First-principles data

RuMnGa2 in P4/mmm, at 6 GPa; LDA; average volume per atom 12.3 A^3/atom
germanium-I; GFN1-xTB (tight binding); B0 70 GPa; vs measured: bulk modulus 76 GPa (isotropic aggregate from single-crystal data)
manganese selenide in P6_3/mmc, +1.5% biaxial strain in the (10-10) plane, other dimensions held; MACE-MPA-0 (machine-learned potential) (remark: without LO-TO splitting); maximum zone-center phonon frequency (no LO-TO splitting) 174 cm^-1
AgCdN in P6_3/mmc; PET-OMat-S (machine-learned potential) (remark: without LO-TO splitting); maximum zone-center phonon frequency (no LO-TO splitting) 350 cm^-1
ScInGa2O6 in R3, -1.5% biaxial strain in the (0001) plane; SevenNet-0+D3(BJ) (machine-learned potential); average volume per atom 10.9 A^3/atom
HfSiC2 in P6_3mc; PBEsol (remark: without LO-TO splitting); maximum zone-center phonon frequency (no LO-TO splitting) 814 cm^-1
LaTiGa4 in P6/mmm; PBEsol; average volume per atom 18.9 A^3/atom
LaIr3Ge2 in P6/mmm; MACE-MPA-0 (machine-learned potential); wavenumber of the lowest-lying optical phonon at the Brillouin zone centre (negative if imaginary) 45.10 cm^-1
lithium indium oxide in R-3m; PBEsol; calculated direct band gap 2.304 eV
tetragonal cesium superoxide in I4/mmm, -3.6% biaxial strain in the (001) plane, other dimensions held; PBEsol; density of states within about 0.2 eV of the Fermi energy 2.068 states/eV per atom; mean Fermi velocity ⟨vF⟩ 1.049 10⁵ m/s; strain energy 13.83 meV atom⁻¹; mean in-plane stress σ∥ (positive = tensile) -2.751 GPa
Ga4N2PAs in Pm, +2.4% biaxial strain in the (010) plane, other dimensions held; PET-OMat-S (machine-learned potential); strain energy 12.94 meV atom⁻¹; mean in-plane stress σ∥ (positive = tensile) 4.770 GPa
TiMn2As in I41/amd; PBE; maximum local spin moment 0.010 μB